[G0W0@ωB97X-D3(BJ)//ωB97X-D3(BJ)] gaseous MoCpMe(CO), name: carbonyl(cyclopentadienyl)(methyl)molybdenum (remark: not checked against measurements; a ground state's spin is unsure): binding energy of occupied level 19 (counted from the highest, with levels of like energy grouped) = 18.1 eV, binding energy of occupied level 20 (counted from the highest, with levels of like energy grouped) = 18.5 eV, binding energy of occupied level 21 (counted from the highest, with levels of like energy grouped) = 20.8 eV, binding energy of occupied level 22 (counted from the highest, with levels of like energy grouped) = 23.0 eV, binding energy of occupied level 23 (counted from the highest, with levels of like energy grouped) = 27.4 eV, binding energy of occupied level 24 (counted from the highest, with levels of like energy grouped) = 33.5 eV
[G0W0@ωB97X-D3(BJ)//ωB97X-D3(BJ)] gaseous MoCpF2, name: (cyclopentadienyl)difluoromolybdenum (remark: not checked against measurements; a ground state's spin is unsure): binding energy of occupied level 19 (counted from the highest, with levels of like energy grouped) = 18.7 eV, binding energy of occupied level 20 (counted from the highest, with levels of like energy grouped) = 19.1 eV, binding energy of occupied level 21 (counted from the highest, with levels of like energy grouped) = 23.7 eV, binding energy of occupied level 22 (counted from the highest, with levels of like energy grouped) = 28.1 eV, binding energy of occupied level 23 (counted from the highest, with levels of like energy grouped) = 33.8 eV
[G0W0@ωB97X-D3(BJ)//ωB97X-D3(BJ)] gaseous n-C3F7OCF=CF2, name: perfluoro(propyl vinyl ether) (remark: not checked against measurements): binding energy of occupied level 19 (counted from the highest, with levels of like energy grouped) = 24.8 eV, binding energy of occupied level 20 (counted from the highest, with levels of like energy grouped) = 26.3 eV, binding energy of occupied level 21 (counted from the highest, with levels of like energy grouped) = 27.3 eV, binding energy of occupied level 22 (counted from the highest, with levels of like energy grouped) = 35.0 eV, binding energy of occupied level 23 (counted from the highest, with levels of like energy grouped) = 39.3 eV, binding energy of occupied level 25 (counted from the highest, with levels of like energy grouped) = 40.9 eV
[G0W0@ωB97X-D3(BJ)//ωB97X-D3(BJ)] gaseous CuH(hfac), name: (hexafluoroacetylacetonato)hydridocopper (remark: not checked against measurements): binding energy of occupied level 19 (counted from the highest, with levels of like energy grouped) = 15.7 eV, binding energy of occupied level 20 (counted from the highest, with levels of like energy grouped) = 16.2 eV, binding energy of occupied level 21 (counted from the highest, with levels of like energy grouped) = 16.2 eV, binding energy of occupied level 22 (counted from the highest, with levels of like energy grouped) = 16.3 eV, binding energy of occupied level 23 (counted from the highest, with levels of like energy grouped) = 17.1 eV, binding energy of occupied level 24 (counted from the highest, with levels of like energy grouped) = 17.1 eV